[DFT-PBEsol] Pt3Fe5 (I-4m2), at 3 gigapascals: density of electronic states g(E) within roughly 0.2 eV on either side of the Fermi level = 1.029 states/eV per atom, spin polarization P close to the Fermi level = -25.37 %, highest spin magnetic moment among all atomic sites = 2.839 μB
[DFT-HSE06] IrFeYSi2 (I-4m2), under biaxial strain of +1% in the (001) plane: volume = 16 A^3/atom
[DFT-r2SCAN] ZrO2 (Pca21), +1.5% shear strain between [010] and [100]: hole effective mass (harmonic mean over directions) = 1.959 m_e, E_strain = 0.980 meV per atom, shearing stress = 1.843 GPa
[DFT-r2SCAN] CrMo2Zr2C5 (R3m), [0001] axis strained uniaxially by -1% (remark: doubtful: the average over energy may be far from the value at the Fermi level itself, and can even change the other way): density of electronic states g(E) within roughly 0.2 eV on either side of the Fermi level = 0.239 states/eV per atom
[DFT-r2SCAN] ordered Sn0.5Ge0.5 (P6_3mc): density of electronic states g(E) within roughly 0.2 eV on either side of the Fermi level = 0.019 states/eV per atom
[DFT-HSE06] In2AgLiSe4 (I-4): density = 5.017 g/cm^3, ⟨dNN⟩ = 2.589 Å, a-axis lattice constant = 6.090 Å, unit cell dimension c = 11.78 Å, In-site bond length averaged over the 4 nearest neighbours = 2.600 Å
[DFT-HSE06] HfAc2N2S2 (I4/mmm), [001] axis strained uniaxially by +3%: volume = 20 A^3/atom
[HSE12] Ag3AuSr4 (Pmm2): theoretical Eg = 0.0 eV
[DFT-r2SCAN] Au6InGe (Cmmm): density = 15.40 g/cm^3, ⟨dNN⟩ = 2.809 Å
[vdW-DF2] GaKGeO4 (I-4), I-4 atomic arrangement with 33% mixed pairs (remark: doubtful: it includes the strain energy of another functional's geometry): energy relative to the I-4 ordering with 100% unlike pairs = 60.69 meV per atom
[N12] TiCaF5 (C2/c): net magnetization = 0.1 μ_B/atom
[DFT-PBEsol] Al2ScBN4 (P2/m): ΔEf = -0.9 eV per atom
[r2SCAN+D3(BJ)] C12H14N4O2 (P21/c), at 4.5 GPa: conduction-band effective mass = 1.92 m_e
[PET-OMAD-S (machine-learned potential)] Bi2Si3O9 (P6_3/m), [1-100] axis strained uniaxially by +1.2%: volume = 14 A^3/atom
[DFT-PBEsol] SnIn3Au2Ag10 (Pmmm): volume = 18 A^3/atom
[DFT-HSE06] Al3Ag4MgCa2 (P-4m2) (remark: without LO-TO splitting): ω_max(Γ) = 273 cm-1
[rMS-RPBEl] BiTiPbNaO6 (F-43m): volume = 13 A^3/atom
[PBEsol+DMFT] Rh2Fe3 (P4/mmm): largest long-lived d-shell local moment in the paramagnetic state = 2.736 μB, largest instantaneous d-shell moment m_inst = 2.920 μB
[DFT-PBEsol] HfNbTaTiC4 (P-1), -1.6% biaxial strain in the (100) plane: density of electronic states g(E) within roughly 0.4 eV on either side of the Fermi level = 0.285 states/eV per atom, E_strain = 10.97 meV per atom, half-trace of the in-plane stress tensor (compression negative) = -10.32 GPa
[DFT-r2SCAN] FeMo2Te4 (P-1): theoretical Eg (direct) = 0.158 eV
[HSE12s] γ-CuTi (P4/nmm), sheared by +2.25% between the [110] and [001] axes: theoretical Eg = 0.0 eV
[mBEEF] PtCoGeSi (Pmc2_1), sheared by +3.6% between the [001] and [100] axes: density of electronic states g(E) within roughly 0.2 eV on either side of the Fermi level = 0.196 states/eV per atom
[DFT-PBEsol] Ga2La (P6/mmm), under biaxial strain of -1.2% in the (11-20) plane (remark: without LO-TO splitting): ω_max(Γ) = 255 cm-1
[DFT (LDA)] CdPbSe2 (P3m1): theoretical Eg = 0.6 eV